| compound | system | functional | result |
|---|---|---|---|
| aqueous Al–N cleavage intermediate of Al(OH)2(H2O)-NH2 (cluster model for AlN) with HCl as the attacking reagent | 3 further explicit waters, etchant at 1 mol/L, its parts already together, a path on which the metal first binds the new group; at this point: with the bond whole and a new group other than water on the metal | ωB97M-V/SMD//B3LYP-D4 | Al-N WBO (bond to leaving group) 0.36; partial charge on the central Al from IAO population analysis 1.35 e; IAO charge on the leaving N -0.80 e; Wiberg bond index (WBI) for the new Al-Cl bond 0.69 |
| transition state 1 in the aqueous-phase Al–N scission of the AlN model cluster Al(OH)2(H2O)-NHAl(OH)2(H2O) by HF | 3 further explicit waters, etchant at 1 mol/L, a path on which the metal first binds the new group; at this point: Al-F forms | ωB97M-V/SMD//B3LYP-D4 | Al-N WBO (bond to leaving group) 0.47; partial charge on the central Al from IAO population analysis 1.49 e; IAO charge on the leaving N -1.04 e; Al-F Wiberg bond order (forming bond) 0.13 |
| AlCl2(H2O)–NHAl(OH)2(H2O) in an aqueous environment | before any attack on the bond shown by the dash | ωB97M-V/SMD//B3LYP-D4 | Al-N WBO (bond to leaving group) 0.47; partial charge on the central Al from IAO population analysis 1.25 e; IAO charge on the leaving N -1.07 e; E_HOMO -10.678 eV; LUMO level (possibly a diffuse orbital) 0.394 eV |